Computed values

FeNF2 in C2/m was studied in r2SCAN+U+rVV10, where its on-site magnetic moment m_Fe equals 3.45 μ_B.